Simulation summary

We ran DFT (PBEsol) on a neutral Ge monovacancy in tetragonal CaRhGeSi2 (I4mm) (calculated in a cell of 25 atoms) and found that its DOS near E_F (about ±0.4 eV) is 0.416 states/eV per atom.

When a neutral S vacancy (site 1 of 2) in Hf4S2Se5Te (P3m1) (48-atom cell) is calculated with DFT (r2SCAN), the DOS near E_F (about ±0.4 eV) is 0.223 states/eV per atom.

We ran TASK on the (010) surface of RhAsS (Pca21) (11.5 Å film) and found that its EA is 4.25 eV.

When a neutral Al-on-Fe antisite defect in rhombohedral La2FeAlO6 (R-3) (calculated in a cell of 40 atoms) is calculated with hybrid DFT (HSE06) (remark: not the ground state), the computed largest energy gap near the Fermi level is 3.704 eV, the computed highest occupied to lowest unoccupied eigenvalue gap is 3.704 eV, the total spin magnetic moment of the cell is 15 μ_B and the maximum spin magnetic moment on a single atom is 4.162 μ_B.

We ran PET-OMAD-S (machine-learned potential) on a neutral Mg monovacancy in hexagonal MgScAu2 (P6_3/mmc) (relative to the pure elements, supercell of 32 atoms) and found that its ΔE_f is 1.80 eV.

When a slab cut parallel to the (100) plane of Fe4Pd4Ni5 (approximately 9 Å thick, indexed in the ordered unit cell, with Pt on the outermost Fe sites) is calculated with hybrid DFT (HSE06) (remark: doubtful: the cells may be in different spin or electronic states, so their differences needn't come from the stated change), the DOS near E_F (about ±0.2 eV) is 0.262 states/eV per atom and the spin polarization near the Fermi level is -28.84 %.

We ran DFT (r2SCAN) on the (100) surface of WFeIr2 (I4/mmm) (3.8 Å film) and found that its magnetic moment per atom is 0.69 μB per atom.

We ran DFT (PBEsol) on rhombohedral Sc8C4N (R-3m) (remark: doubtful: the average over energy may be far from the value at the Fermi level itself, and can even change the other way) and found that its DOS near E_F (about ±0.4 eV) is 0.608 states/eV per atom.